According to hybrid DFT (HSE06), low-density amorphous InGaZnO4 (5.24 g/cm³) with one O atom replaced by F (at an O site with original bond lengths of 1.80 and 1.87 Å (Ga–O) and 1.95 Å (Zn–O)) (remark: a learned potential made the glass; not checked against measurements; one site in one model) has a ΔE for filling V_O with ½F2 (q = 0 → +1, EF = E_CBM, negative if favorable) of -4.10 eV and a ΔE for filling V_O with ½F2 (q = +2 → +1, EF = E_CBM, negative if favorable) of -3.98 eV.